Simulation summary

Formula, System, Method, Remark, Result
[In(C4H5O6)(H2O)5]²⁺ in aqueous solution, "octahedral, singlet, ligand bound by 1 carboxyl O, protonated at alcohol O ×2 and carboxyl O; ligand, in any protonation state: L-tartrate", ωB97M-V/SMD//B3LYP-D4 with no outer waters, -, HOMO energy -10.346 eV; LUMO energy (may be a diffuse state) -0.021 eV; continuum solvation energy -983.0 kJ/mol; dipole moment (about the center of mass) 21.06 D
"Ru(0001), with a quarter layer of O in hcp hollows (2×2)", "surface Ru atom (bonded to H, O and 9 Ru; 1.1 Å below the adsorbate-free surface's top heavy atom) beside the adsorbed product of the step H2O → OH* + H* (H2O dissociates at a bond to H), coverage 0.99 per nm²", r²SCAN on r²SCAN+rVV10 geometries, the product may have lower forms, "Bader charge of Ru (ground state) 0.28 e; Bader charge of Ru (with the core hole, counting its charge) -0.04 e"
Si-N cleavage reaction in the SiN_x wet etch by aqueous HCl (model cluster Si(NHSiH3)2(OH)-NHSiH3), "+3 explicit H2O, [preassociated etchant] = 1 M, direct path, no adduct, not the lowest found", ωB97M-V/SMD//B3LYP-D4, this method missed its lab check; ωB97M-V's Si-N barriers are far below those from measured etch rates, Gibbs energy barrier at 25 °C (largest rise from the reactants or any minimum reached first) 47.2 kJ/mol
bare (10-10) surface of GaN, "etch step (*N)2(*NCl)GaCl → the surface without it + GaCl(g) (GaCl leaving; once the site has reacted with 1 Cl2), lateral cell size: 0.99 nm²", r²SCAN+rVV10, -, "change in the cell's outward dipole (after the step, with any gaseous product gone, from the surface before the step) 0.25 e Å"